DFT results

| Crystal | Space group | Case | Method | net spin moment [μB/atom] |
|---|---|---|---|---|
| Co | Fm-3m | (111) surface, 8.1 Å film | DFT-LDA | 1.7 |